Calculated properties

With r2SCAN, we obtain for Cl_Cu at the (112)[1$\bar{1}$0] symmetric tilt grain boundary in θ-CuAl$_2$ (solute on the roomiest Cu site, 0.83 nm² of boundary per solute atom) (remark: not checked against measurements; the solute relaxes over 1 Å off that site) a bulk-to-segregation-site energy difference for the solute, substitutional in bulk CuAl$_2$ as reference (negative = exothermic segregation) of -1.18 eV.